DFT results

Mg4W3TeO16 (#3) | DFT-HSE06 | computed E_gap 4.68 eV
Li8Sr3Ca3Si4N12 (P2) | DFT-HSE06 | computed E_gap 3.36 eV
BaZrTeO6 (#149), (0001)-oriented surface | DFT-r2SCAN | ionization potential (IP) 4.78 eV
Pd2Cd5 (#72), slab: large | DFT-r2SCAN | E_ads of CO (r2SCAN) -1.11 eV
Pb2RuO6 (P42/mnm) | DFT-r2SCAN | total magnetic moment per atom 0.00 μB per atom
Rh4InSn3 (#146), (10-11)-oriented surface, slab: large | DFT-r2SCAN | adsorption energy E_ads of H at the r2SCAN level -0.20 eV | adsorption energy E_ads of S at the r2SCAN level -0.93 eV | difference in adsorption energies (H minus S) at the r²SCAN level 0.73 eV
Sr11CaGdBi11Cu12S36 (#6), (11-1)-oriented surface | DFT-r2SCAN (remark: perhaps lowered by a distortion) | surface energy 0.46 J/m2
SrV5As4O17 (#75) | r2SCAN+U (remark: the magnetic order is undecided) | largest atomic magnetic moment 0.70 Bohr magnetons | saturation magnetic polarisation Js 0.03 T | energy by which FM order is favored over the best competing order -7.8 meV per magnetic atom